Simulation summary

According to ωB97X-D3(BJ), gaseous PMe2(OtBu)⁺ (doublet, cation of: (tert-butoxy)dimethylphosphine) has a zero-point energy E_ZP of 5.533 eV. At the ωB97X-D3(BJ) level, gaseous Si(SiH3)Cl3 (name: trichloro(silyl)silane) shows a zero-point energy E_ZP of 0.849 eV, a lowest harmonic vibrational frequency of 100 cm^-1 and a highest harmonic frequency ω_max of 2272 cm^-1. According to ωB97X-D3(BJ), gaseous MoCl4(OH) (name: tetrachloro(hydroxo)molybdenum) has a zero-point energy E_ZP of 0.516 eV, a lowest harmonic vibrational frequency of 62 cm^-1 and a highest harmonic frequency ω_max of 3828 cm^-1. According to ωB97X-D3(BJ), gaseous YI2⁻ (singlet, anion of: yttrium diiodide) has a zero-point energy E_ZP of 0.026 eV. According to ωB97X-D3(BJ), gaseous AlH(NMe2)⁻ (singlet, anion of: (dimethylamido)hydridoaluminium) has a zero-point energy E_ZP of 2.359 eV. At the ωB97X-D3(BJ) level, gaseous Al(CF3)Cl2 (name: dichloro(trifluoromethyl)aluminium) shows a zero-point energy E_ZP of 0.464 eV, a lowest harmonic vibrational frequency of 18 cm^-1 and a highest harmonic frequency ω_max of 1220 cm^-1. According to ωB97X-D3(BJ), gaseous Ru(allyl)Cl(CO)⁻ (doublet, anion of: (allyl)(carbonyl)chlororuthenium) has a zero-point energy E_ZP of 2.153 eV. According to ωB97X-D3(BJ), gaseous HfF4 (name: hafnium tetrafluoride) has a zero-point energy E_ZP of 0.214 eV, a lowest harmonic vibrational frequency of 163 cm^-1 and a highest harmonic frequency ω_max of 675 cm^-1. At the ωB97X-D3(BJ) level, gaseous SiCl3(NEtMe) (name: trichloro(ethylmethylamino)silane) shows a zero-point energy E_ZP of 3.214 eV. According to ωB97X-D3(BJ), gaseous Zr(O)H⁻ (singlet, anion of: hydridooxozirconium) has a zero-point energy E_ZP of 0.179 eV. According to ωB97X-D3(BJ), gaseous SiH(NMe2) (name: (dimethylamido)hydridosilicon) has a zero-point energy E_ZP of 2.483 eV. At the ωB97X-D3(BJ) level, gaseous TaF2(NH2)⁺ (doublet, cation of: amidodifluorotantalum) shows a zero-point energy E_ZP of 0.813 eV, a lowest harmonic vibrational frequency of 89 cm^-1 and a highest harmonic frequency ω_max of 3575 cm^-1. At the ωB97X-D3(BJ) level, gaseous WO2(NH2)2⁻ (doublet, anion of: diamidodioxotungsten) shows a zero-point energy E_ZP of 1.515 eV. According to ωB97X-D3(BJ), gaseous Si(iBu)F3⁺ (doublet, cation of: trifluoro(isobutyl)silane) has a zero-point energy E_ZP of 3.489 eV. At the ωB97X-D3(BJ) level, gaseous PO(OH)⁻ (doublet, anion of: hydroxooxophosphorus) shows a zero-point energy E_ZP of 0.445 eV. At the ωB97X-D3(BJ) level, gaseous IrF3Cl (name: chlorotrifluoroiridium) shows a zero-point energy E_ZP of 0.219 eV, a lowest harmonic vibrational frequency of 90 cm^-1 and a highest harmonic frequency ω_max of 719 cm^-1. At the ωB97X-D3(BJ) level, gaseous RuBr(CO)3⁻ (singlet, anion of: bromotricarbonylruthenium) shows a zero-point energy E_ZP of 0.698 eV, a lowest harmonic vibrational frequency of 48 cm^-1 and a highest harmonic frequency ω_max of 2102 cm^-1. At the ωB97X-D3(BJ) level, gaseous CrF2⁺ (quartet, cation of: chromium difluoride) shows a zero-point energy E_ZP of 0.117 eV. At the ωB97X-D3(BJ) level, gaseous MoH2Cl4⁻ (doublet, rearranged, anion of: tetrachlorodihydridomolybdenum) shows a zero-point energy E_ZP of 0.574 eV, a lowest harmonic vibrational frequency of 31 cm^-1 and a highest harmonic frequency ω_max of 3131 cm^-1. According to ωB97X-D3(BJ), gaseous AlCl2(NMe2)⁻ (doublet, anion of: dichloro(dimethylamido)aluminium) has a zero-point energy E_ZP of 2.296 eV. At the ωB97X-D3(BJ) level, gaseous WBr⁺ (quintet, cation of: tungsten monobromide) shows a zero-point energy E_ZP of 0.021 eV and a harmonic wave number ν̃_harm of 332 cm^-1. At the ωB97X-D3(BJ) level, gaseous COS (name: carbonyl sulfide) shows a zero-point energy E_ZP of 0.257 eV. At the ωB97X-D3(BJ) level, gaseous HfCl2Br2 (name: dibromodichlorohafnium) shows a zero-point energy E_ZP of 0.111 eV, a lowest harmonic vibrational frequency of 67 cm^-1 and a highest harmonic frequency ω_max of 404 cm^-1. At the ωB97X-D3(BJ) level, gaseous SeHMe⁻ (doublet, in loosely held pieces, anion of: hydrido(methyl)selenium) (remark: the ion is at best metastable) shows a zero-point energy E_ZP of 1.010 eV, a lowest harmonic vibrational frequency of 50 cm^-1 and a highest harmonic frequency ω_max of 3313 cm^-1. According to ωB97X-D3(BJ), gaseous GeH3(NHtBu)⁺ (doublet, cation of: (tert-butylamino)germane) has a zero-point energy E_ZP of 4.411 eV. According to ωB97X-D3(BJ), gaseous Hf(MeCp)2(OMe)⁻ (singlet, anion of: methoxobis(methylcyclopentadienyl)hafnium) (remark: more diffuse functions might bind the anion more) has a zero-point energy E_ZP of 7.145 eV. According to ωB97X-D3(BJ), gaseous MnS2⁺ (triplet, rearranged, cation of: manganese disulfide) has a zero-point energy E_ZP of 0.075 eV. At the ωB97X-D3(BJ) level, gaseous AlCl(NEt2)⁺ (singlet, cation of: chloro(diethylamido)aluminium) shows a zero-point energy E_ZP of 3.844 eV. According to ωB97X-D3(BJ), gaseous InMe(Me-amd)⁻ (singlet, anion of: (N,N'-dimethylacetamidinato)(methyl)indium) has a zero-point energy E_ZP of 4.445 eV. According to ωB97X-D3(BJ), gaseous RuCl2⁻ (quartet, anion of: ruthenium dichloride) has a zero-point energy E_ZP of 0.049 eV. At the ωB97X-D3(BJ) level, gaseous Si(CF3)4⁺ (doublet, cation of: tetrakis(trifluoromethyl)silane) (remark: the ion is at best metastable) shows a zero-point energy E_ZP of 1.577 eV. At the ωB97X-D3(BJ) level, gaseous InCl3(NH3)⁺ (doublet, cation of: amminetrichloroindium) shows a zero-point energy E_ZP of 1.154 eV, a lowest harmonic vibrational frequency of 48 cm^-1 and a highest harmonic frequency ω_max of 3559 cm^-1.